First-principles data

Task: estimate the DFT-r2SCAN result for an Ag₂CdS₃SeSi(010) slab (Cm, No. 8) (11.7 Å thick).
Answer: conduction band minimum below the vacuum level 4.4 eV

Task: estimate the DFT (LDA) result for the (001) surface of Ca2MgS3 (Immm) (11.6 Å film).
Answer: conduction band minimum below the vacuum level 2.2 eV

Q: What does DFT-PBEsol give for a freestanding sheet of SSb₂SeTe?
A: The conduction band minimum below the vacuum level is 4.7 eV.

Task: estimate the HLE16 result for the (010) surface of RbKSe5 (Cm) (16.8 Å film) (remark: doubtful: the cells may differ in a second way, such as a distortion that only some of them made, so their differences needn't come from the stated change).
Answer: conduction band minimum below the vacuum level 4.4 eV

Task: estimate the vdW-DF-C09 result for an ordered Sc₀.₇₅Al₀.₂₅N(001) slab (Pmmn, No. 59) (12.3 Å thick).
Answer: conduction band minimum below the vacuum level 2.5 eV

Q: What does HISS give for a Ba₂SnTe₃(001) slab (C2/c, No. 15) (9.0 Å thick)?
A: The conduction band minimum below the vacuum level is 1.9 eV.

Task: estimate the r²SCAN+rVV10 result for a freestanding sheet of PtSe₂ (R3̄m, No. 166) (3 layers thick).
Answer: conduction band minimum below the vacuum level 4.7 eV

Q: What does DFT-HSE06 give for the (11-20) surface of InGa4N2As3 (R3m) (7.4 Å film)?
A: The conduction band minimum below the vacuum level is 3.6 eV.

Q: What does DFT-PBEsol give for a HgMg₂Se₃(010) slab (Cc, No. 9) (12.7 Å thick)?
A: The conduction band minimum below the vacuum level is 4.4 eV.

Task: estimate the DFT-r2SCAN result for an ordered Mg₀.₂Cd₀.₈Se(010) slab (Cm, No. 8) (4.3 Å thick).
Answer: conduction band minimum below the vacuum level 3.6 eV

Task: estimate the DFT-r2SCAN result for an O₆SrTa₂(112̄0) slab (P3̄1m, No. 162) (5.3 Å thick).
Answer: conduction band minimum below the vacuum level 2.0 eV

Task: estimate the MS1 result for a freestanding sheet of ordered W₀.₅Mo₀.₅Te₂ (Cmm2, No. 35) (1-layer).
Answer: conduction band minimum below the vacuum level 3.8 eV

Task: estimate the DFT-HSE06 result for a freestanding sheet of ClCrS (Pmmn, No. 59) (1-layer).
Answer: conduction band minimum below the vacuum level 5.6 eV

Task: estimate the r²SCAN+D3(BJ) result for a sheet of Hf5S5Se3Te2 (Cm) (2 layers).
Answer: conduction band minimum below the vacuum level 4.9 eV

Q: What does EV93 give for a Cd₅Se₆Zn(101̄0) slab (P31m, No. 157) (6.4 Å thick)?
A: The conduction band minimum below the vacuum level is 3.4 eV.

Task: estimate the r²SCAN+SOC result for a Cl₂F₄Rb₂W(010) slab (C2/m, No. 12) (6.2 Å thick).
Answer: conduction band minimum below the vacuum level 2.4 eV

Task: estimate the SOGGA result for an ordered Mg₀.₄Hg₀.₂Zn₀.₄Te(100) slab (Imm2, No. 44) (4.4 Å thick).
Answer: conduction band minimum below the vacuum level 3.2 eV

Q: What does DFT-HSE06 give for a Br₂ClRb(010) slab (Cm, No. 8) (7.7 Å thick)?
A: The conduction band minimum below the vacuum level is 3.5 eV.

Q: What does DFT-PBEsol give for the (101) surface of Ga2Te5 (I4/m) (15.4 Å film)?
A: The conduction band minimum below the vacuum level is 4.3 eV.

Q: What does HISS give for an AsCdCs(100) slab (P4/nmm, No. 129) (9.2 Å thick)?
A: The conduction band minimum below the vacuum level is 2.2 eV.

Q: What does vdW-DF3-opt1 give for a BiCa₂F(001) slab (P2₁/c, No. 14) (13.8 Å thick)?
A: The conduction band minimum below the vacuum level is 2.6 eV.

Task: estimate the DFT-PBEsol result for a BrCsHgI₂(010) slab (P2₁/m, No. 11) (13.4 Å thick).
Answer: conduction band minimum below the vacuum level 3.7 eV

Q: What does DFT-HSE06 give for an O₄TaY(100) slab (Pmn2₁, No. 31) (3.5 Å thick)?
A: The conduction band minimum below the vacuum level is 1.6 eV.

Task: estimate the DFT-HSE06 result for the (11-20) surface of ScInSe2 (R-3m) (7.7 Å film).
Answer: conduction band minimum below the vacuum level 3.4 eV